{"formula": "GaCl2", "sg": "No. 8", "xc": "r²SCAN+rVV10", "remark": "doubtful: two programs disagree under rev-vdW-DF2", "effective mass of electrons [m0]": 1.37}